DFT results

r2SCAN ΔSCF on r2SCAN+rVV10 geometries gives an F atom (bonded to Si, and to Ga of the surface) of intact adsorbed SiF4 on pristine am-InGaZnO4 surface (0.86 nm⁻² coverage) (remark: its lab check passed, but had no case like this; one small patch, and a learned potential made the glass) a core-level F 1s binding energy (from the vacuum level of the adsorbate-free surface, calibrated to one measured line) of 691.55 eV.